Simulation summary

Pb2VO2F5 [P-1] by DFT-PBE => energy of formation -2.4 eV per atom
tetragonal CuK₂Cl₂F₂ [I4/mmm, No. 139] by DFT-r2SCAN => energy of formation -2.1 eV per atom
cubic YAgCs₂Cl₆ [Fm3̄m, No. 225] by DFT-r2SCAN => energy of formation -2.2 eV per atom
TlI [R3m] by r²SCAN+rVV10 => energy of formation -0.6 eV per atom [lab value: TlI (orthorhombic, Cmcm): formation enthalpy -123 kJ/mol (298 K)]
trigonal Dy₄Ba₃O₉ [P3, No. 143] by DFT-r2SCAN => energy of formation -3.5 eV per atom
tetragonal CuS₂ [P4̄2₁m, No. 113] by r²SCAN+rVV10 => energy of formation -0.2 eV per atom
hexagonal ordered Ta₀.₅Nb₀.₅Se₂ [P6̄m2, No. 187] by r²SCAN+rVV10 => energy of formation -1.0 eV per atom
orthorhombic MnTeO₃ [Pnma, No. 62] by DFT-r2SCAN => energy of formation -1.4 eV per atom
MgPdTe [F-43m] by DFT-r2SCAN => energy of formation -0.7 eV per atom
orthorhombic Bi₂PtK₂ [Cmcm, No. 63] by r²SCANh => energy of formation -0.5 eV per atom
orthorhombic Sc₂CuKSe₄ [Cmcm, No. 63] by r²SCAN+rVV10 => energy of formation -1.6 eV per atom
BaCaCdP2 [Cmc21] by DFT-HSE06 => energy of formation -1.0 eV per atom
hexagonal Ni₉Co₃Na₂As₇ [P6̄, No. 174] by DFT-r2SCAN => energy of formation -0.3 eV per atom
YMoBO6 [P21] by r²SCAN+rVV10 => energy of formation -2.8 eV per atom
orthorhombic IrRh₅MoB₃ [Cmc2₁, No. 36] by DFT-r2SCAN => energy of formation -0.3 eV per atom
monoclinic CrCsCl₃ [Cc, No. 9] by r²SCAN+U+rVV10 => energy of formation -1.8 eV per atom
ScCuAl [Cmcm] by DFT-PBE => energy of formation -0.4 eV per atom
rhombohedral UGd₂O₅ [R3̄m, No. 166] by DFT-r2SCAN => energy of formation -3.7 eV per atom
orthorhombic Bi₂ZnHf₂ [Immm, No. 71] by DFT-PBE => energy of formation 0.0 eV per atom
hexagonal V₅Si₃B [P6₃/mcm, No. 193] by DFT-r2SCAN => energy of formation -0.7 eV per atom
monoclinic BiCs₂SbO₄ [C2, No. 5] by r²SCAN+rVV10 => energy of formation -1.6 eV per atom
monoclinic Eu₂H₃S₃Cl [Pm, No. 6] by DFT-r2SCAN => energy of formation -1.3 eV per atom
monoclinic LaKSiS₄ [P2₁, No. 4] by DFT-r2SCAN => energy of formation -1.7 eV per atom
cubic HfNiF₆ [Fm3̄m, No. 225] by r²SCAN+U => energy of formation -3.4 eV per atom